Simulation summary

At the r2SCAN level, polar orthorhombic (Pca21) Hf0.5Zr0.5O2 with Ga on 3.12% of the cation sites and P on 3.12% of the cation sites (stress-free, one quasi-random Hf15Zr15GaPO64 cell, single domain, axis 1 the long one and 3 along the polarization as counted from fluorite) (remark: not checked against measurements) shows a C44 of 80 GPa, a C55 of 65 GPa and a C66 of 103 GPa.